r²SCAN gives orthorhombic KAgO2 [Cmcm] a ρ_calc of 3.98 g/cm^3 and an atomisation energy per atom of 3.13 eV atom⁻¹.
r²SCAN predicts that monoclinic SrCuCrF7 [C2/c] has a ρ_calc of 3.99 g/cm^3 and an atomisation energy per atom of 4.57 eV atom⁻¹.
r²SCAN gives trigonal Li5Mg3MoO8F [P31m] a ρ_calc of 3.59 g/cm^3, a signed distance to the hull of all other phases (positive above) of 35 meV/atom and an atomisation energy per atom of 4.93 eV atom⁻¹.
r²SCAN predicts that Gd2MoRu3 [P63/mmc] has a ρ_calc of 10.81 g/cm^3, a signed distance to the hull of all other phases (positive above) of -4 meV/atom, an atomisation energy per atom of 5.64 eV atom⁻¹ and a density of states at the Fermi energy of 0.74 per eV per atom.
r²SCAN predicts that Ruddlesden–Popper K2SrTa2O7 (treated as non-magnetic) has a ρ_calc of 6.16 g/cm^3 and an atomisation energy per atom of 6.28 eV atom⁻¹.
As measured, TlMnCl3 (phase not stated) has a density of 4.76 g/cm³ (immersion in toluene). r²SCAN+U predicts that cubic thallium manganese trichloride has a ρ_calc of 4.78 g/cm^3 and a signed distance to the hull of all other phases (positive above) of 15 meV/atom.
r²SCAN+rVV10 gives monoclinic Mg(ClO3)2·2H2O [P21/c] a ρ_calc of 2.35 g/cm^3, a signed distance to the hull of all other phases (positive above) of 56 meV/atom and an atomisation energy per atom of 3.32 eV atom⁻¹.
r²SCAN gives NaLiSe [Pnma] a ρ_calc of 3.10 g/cm^3, a signed distance to the hull of all other phases (positive above) of -12 meV/atom and an atomisation energy per atom of 3.09 eV atom⁻¹.
r²SCAN+U gives monoclinic CsFe2O4 [C2] a ρ_calc of 3.79 g/cm^3.
r²SCAN gives perovskite MnVO3 a ρ_calc of 4.72 g/cm^3, a signed distance to the hull of all other phases (positive above) of 39 meV/atom and an atomisation energy per atom of 5.64 eV atom⁻¹.
r²SCAN predicts that CaMgSi [Pnma] has a ρ_calc of 2.24 g/cm^3, a signed distance to the hull of all other phases (positive above) of -89 meV/atom and an atomisation energy per atom of 3.32 eV atom⁻¹.
GGA-PBEsol predicts that cubic TlAgTe [F-43m] has a ρ_calc of 8.81 g/cm^3.
r²SCAN gives tetragonal LaNi2Sn2 [I4/mmm] a ρ_calc of 8.08 g/cm^3, a signed distance to the hull of all other phases (positive above) of 110 meV/atom, an atomisation energy per atom of 4.42 eV atom⁻¹ and a density of states at the Fermi energy of 0.59 per eV per atom.
r²SCAN gives tetragonal KAuCl2 [I4/mcm] a ρ_calc of 4.53 g/cm^3, a signed distance to the hull of all other phases (positive above) of 36 meV/atom and an atomisation energy per atom of 2.99 eV atom⁻¹.
r²SCAN+U predicts that monoclinic NaFe2O3 [P21] has a ρ_calc of 4.79 g/cm^3 and a signed distance to the hull of all other phases (positive above) of 13 meV/atom.
r²SCAN+rVV10 predicts that Be2HfS4 [P-3m1] has a ρ_calc of 4.13 g/cm^3, a signed distance to the hull of all other phases (positive above) of 91 meV/atom and an atomisation energy per atom of 5.21 eV atom⁻¹.
r²SCAN gives K2PtP2 [Cmcm] a ρ_calc of 4.21 g/cm^3 and an atomisation energy per atom of 3.49 eV atom⁻¹.
r²SCAN gives cubic Li2AgAl [F-43m] a ρ_calc of 4.00 g/cm^3, an atomisation energy per atom of 2.63 eV atom⁻¹ and a density of states at the Fermi energy of 0.31 per eV per atom.
GGA-PBEsol gives triclinic CuMnGa4S8 [P1] a ρ_calc of 3.89 g/cm^3 and a density of states at the Fermi energy of 0.28 per eV per atom.
r²SCAN predicts that U2Si [Cmcm] has a ρ_calc of 14.04 g/cm^3, an atomisation energy per atom of 5.45 eV atom⁻¹ and a density of states at the Fermi energy of 1.63 per eV per atom.
r²SCAN predicts that BaSrAuBi [F-43m] has a ρ_calc of 7.68 g/cm^3, a signed distance to the hull of all other phases (positive above) of 24 meV/atom and an atomisation energy per atom of 3.38 eV atom⁻¹.
r²SCAN gives Ca2Au3Zn14 [R-3m] a ρ_calc of 8.36 g/cm^3, a signed distance to the hull of all other phases (positive above) of 26 meV/atom, an atomisation energy per atom of 2.12 eV atom⁻¹ and a density of states at the Fermi energy of 0.30 per eV per atom.
In experiments on MnO2 (pyrolusite, P42/mnm), the density is 5.234 g/cm³ (X-ray). r²SCAN+U gives monoclinic MnO2 (manganese(IV) oxide) [C2/m] a ρ_calc of 3.60 g/cm^3 and a signed distance to the hull of all other phases (positive above) of 32 meV/atom.
GGA-PBE gives Cs3PbI5 [I4/mcm] (no spin) a ρ_calc of 4.11 g/cm^3 and an atomisation energy per atom of 2.52 eV atom⁻¹.